Simulation summary

With PBE0@PBE, we obtain for Ga1 La1 O4 Sr1 (space group #107) (+2% [110] uniaxial strain, lateral dimensions fixed) a calculated E<sub>g</sub> of 6.03 eV. Calculations on WMoO6 (space group P4cc) with PBE0@PBE yield a calculated E<sub>g</sub> of 3.12 eV.